{"compound": "NiPt2Rh3Fe2", "space_group": "No. 25", "system": "at the lattice parameters of Fe2Co3Pt2Ni", "method": "GGA-PBEsol", "magnetic moment [Bohr magnetons per atom]": 0.59}
{"compound": "Cu8V", "space_group": "No. 139", "method": "r²SCAN+D3(BJ)", "remark": "not the ground state", "magnetic moment [Bohr magnetons per atom]": 0.31}
{"compound": "disodium hexafluoroiridate", "space_group": "No. 162", "system": "under an applied pressure of 10 GPa", "method": "r²SCAN", "magnetic moment [Bohr magnetons per atom]": 0.11}
{"compound": "Co10MoNb", "space_group": "No. 148", "method": "GGA-PBEsol", "magnetic moment [Bohr magnetons per atom]": 0.85}
{"compound": "AlCrAc2O6", "space_group": "No. 123", "method": "GGA-PBEsol", "remark": "not the ground state", "magnetic moment [Bohr magnetons per atom]": 0.30}
{"compound": "MnPb2Te4", "space_group": "No. 166", "method": "v2-sregTM", "magnetic moment [Bohr magnetons per atom]": 0.51}
{"compound": "FeRh4AgGa2", "space_group": "P4/mmm", "method": "PBEsol+SOC", "magnetic moment [Bohr magnetons per atom]": 0.56}
{"compound": "Fe2TlTe3", "space_group": "Cmcm", "system": "spins up-up-down-down", "method": "HSEsol", "magnetic moment [Bohr magnetons per atom]": 0.00}
{"compound": "SnCoMg", "space_group": "No. 129", "method": "r²SCAN", "magnetic moment [Bohr magnetons per atom]": 0.21}
{"compound": "FeTi3O6", "space_group": "No. 36", "method": "r²SCAN", "magnetic moment [Bohr magnetons per atom]": 0.20}
{"compound": "Zr2VS4Se2", "space_group": "P3m1", "system": "at 6 GPa", "method": "r²SCAN+D3(BJ)", "magnetic moment [Bohr magnetons per atom]": 0.10}
{"compound": "Al2Co3Mn", "space_group": "No. 164", "method": "OFR2", "magnetic moment [Bohr magnetons per atom]": 0.71}